When Ag1 Hf1 Pd1 Zn1 (F-43m, #216) is calculated with r2SCAN+rVV10, the formation energy is -0.34 eV per atom.
When Al2 Eu1 Ni1 Zn1 (I4mm, #107) is calculated with hybrid DFT (HSE06), the formation energy is -0.35 eV per atom.